DFT results

PET-MAD-S 1.6 (machine-learned potential) run on Sn2PtS2Se4 (Cm), P substituting for S (next to 2 Pt and 1 Sn), 1 in 6 (remark: doubtful: it includes the strain energy of another functional's geometry) finished: substitution energy = 1.5 eV
r2SCAN+rVV10 run on LaYAl2O6 (R32), Cd substituting for Al, 1 in 8 finished: substitution energy = 8.6 eV
DFT-r2SCAN run on WGeSi (I4mm), Ga dopant on a Si site (GaSi), 1 in every 9 substituted (remark: doubtful: it includes the strain energy of another functional's geometry) finished: substitution energy = 0.3 eV
WC run on ordered W0.5Mo0.5S2 (R3m), In dopant on a Mo site (InMo), 1 in every 4 substituted (remark: doubtful: it includes the strain energy of another functional's geometry) finished: substitution energy = 5.6 eV